Task: estimate the r2SCAN meta-GGA result for GeSiC2 (R3m) (at 10 GPa) (remark: doubtful: two programs disagree under PBEsol).
Answer: mean κ_lat (T = 300 K) 238.2 W/m·K, phonon thermal conductivity perpendicular to the c-axis at 300 K 272.3 W/m·K and direction-averaged lattice contribution to the thermal conductivity at 300 K with every element isotopically pure 322.4 W/m·K

Q: What does r2SCAN meta-GGA give for ZnBaO2 (Cmcm) (at 5 GPa)?
A: The mean κ_lat (T = 300 K) is 6.557 W/m·K and the direction-averaged lattice contribution to the thermal conductivity at 300 K with every element isotopically pure is 6.610 W/m·K.

Q: What does PET-OMAD-S+D3(BJ) (machine-learned potential) give for Al3PSb2 (I-4m2)?
A: The mean κ_lat (T = 300 K) is 21.15 W/m·K, the phonon thermal conductivity perpendicular to the c-axis at 300 K is 23.73 W/m·K and the direction-averaged lattice contribution to the thermal conductivity at 300 K with every element isotopically pure is 21.40 W/m·K.

Task: estimate the PET-OMat-S (machine-learned potential) result for zinc blende GaSb.
Answer: mean κ_lat (T = 300 K) 25.47 W/m·K and direction-averaged lattice contribution to the thermal conductivity at 300 K with every element isotopically pure 26.05 W/m·K
Experiment gives it a thermal conductivity of 0.35 W/(cm K) (zincblende, 300 K).

Task: estimate the PET-OMat-S (machine-learned potential) result for CuAu-ordered Ga2AsP (1 + 1 superlattice).
Answer: mean κ_lat (T = 300 K) 33.22 W/m·K, phonon thermal conductivity perpendicular to the c-axis at 300 K 34.57 W/m·K, lattice contribution to the c-axis thermal conductivity at 300 K 30.50 W/m·K and direction-averaged lattice contribution to the thermal conductivity at 300 K with every element isotopically pure 34.00 W/m·K
In the lab, GaP0.5As0.5 (alloy, F-43m) shows a thermal conductivity of 0.14 W/(cm K) (polycrystal, 273 K, Te-, Se- or Si-doped, n = 2-4e18 cm-3).

Q: What does PET-MAD-S 1.6+D3(BJ) (machine-learned potential) give for beta-TeO3 (-1% biaxial strain in the (0001) plane)?
A: The mean κ_lat (T = 300 K) is 66.42 W/m·K, the phonon thermal conductivity perpendicular to the c-axis at 300 K is 57.29 W/m·K, the lattice contribution to the c-axis thermal conductivity at 300 K is 84.67 W/m·K and the direction-averaged lattice contribution to the thermal conductivity at 300 K with every element isotopically pure is 69.47 W/m·K.

Q: What does PET-OMAD-S (machine-learned potential) give for Ga2ZnSe4 (P-42m)?
A: The mean κ_lat (T = 300 K) is 8.644 W/m·K, the phonon thermal conductivity perpendicular to the c-axis at 300 K is 9.489 W/m·K, the lattice contribution to the c-axis thermal conductivity at 300 K is 6.954 W/m·K and the direction-averaged lattice contribution to the thermal conductivity at 300 K with every element isotopically pure is 8.976 W/m·K.

Q: What does PET-OMAD-S (machine-learned potential) give for AlB4N5 (R3m) (at 20 GPa)?
A: The mean κ_lat (T = 300 K) is 218.6 W/m·K, the phonon thermal conductivity perpendicular to the c-axis at 300 K is 292.2 W/m·K and the direction-averaged lattice contribution to the thermal conductivity at 300 K with every element isotopically pure is 264.6 W/m·K.

Task: estimate the PET-MAD-S 1.6 (machine-learned potential) result for spinel Rh2CdO4.
Answer: mean κ_lat (T = 300 K) 14.73 W/m·K and direction-averaged lattice contribution to the thermal conductivity at 300 K with every element isotopically pure 14.86 W/m·K

Task: estimate the PET-MAD-S 1.6 (machine-learned potential) result for Mg2SSe (P-4m2) (+1% biaxial strain in the (100) plane).
Answer: mean κ_lat (T = 300 K) 21.14 W/m·K, phonon thermal conductivity perpendicular to the c-axis at 300 K 22.86 W/m·K, lattice contribution to the c-axis thermal conductivity at 300 K 17.71 W/m·K and direction-averaged lattice contribution to the thermal conductivity at 300 K with every element isotopically pure 22.76 W/m·K

Task: estimate the DFT (PBEsol) result for BiLi2Rb (R-3m) (remark: doubtful).
Answer: mean κ_lat (T = 300 K) 0.956 W/m·K, phonon thermal conductivity perpendicular to the c-axis at 300 K 1.249 W/m·K, lattice contribution to the c-axis thermal conductivity at 300 K 0.370 W/m·K and direction-averaged lattice contribution to the thermal conductivity at 300 K with every element isotopically pure 0.983 W/m·K

Q: What does PET-OMat-S (machine-learned potential) give for AlGa2P2As (I-4m2) (at 2 GPa)?
A: The mean κ_lat (T = 300 K) is 27.20 W/m·K, the phonon thermal conductivity perpendicular to the c-axis at 300 K is 30.09 W/m·K and the direction-averaged lattice contribution to the thermal conductivity at 300 K with every element isotopically pure is 27.62 W/m·K.

Q: What does PET-MAD-S 1.6+D3(BJ) (machine-learned potential) give for Mg2SrP2 (P-3m1)?
A: The mean κ_lat (T = 300 K) is 7.514 W/m·K, the phonon thermal conductivity perpendicular to the c-axis at 300 K is 8.010 W/m·K, the lattice contribution to the c-axis thermal conductivity at 300 K is 6.523 W/m·K and the direction-averaged lattice contribution to the thermal conductivity at 300 K with every element isotopically pure is 7.624 W/m·K.

Task: estimate the r2SCAN meta-GGA result for PdYLiSi (F-43m).
Answer: mean κ_lat (T = 300 K) 2.609 W/m·K and direction-averaged lattice contribution to the thermal conductivity at 300 K with every element isotopically pure 2.659 W/m·K

Q: What does PET-OMat-S (machine-learned potential) give for Al3Ga2N5 (Imm2) (at 15 GPa)?
A: The mean κ_lat (T = 300 K) is 126.2 W/m·K and the direction-averaged lattice contribution to the thermal conductivity at 300 K with every element isotopically pure is 135.2 W/m·K.

Q: What does PET-OMAD-S (machine-learned potential) give for Rb2PdTe2 (Immm)?
A: The mean κ_lat (T = 300 K) is 1.127 W/m·K and the direction-averaged lattice contribution to the thermal conductivity at 300 K with every element isotopically pure is 1.132 W/m·K.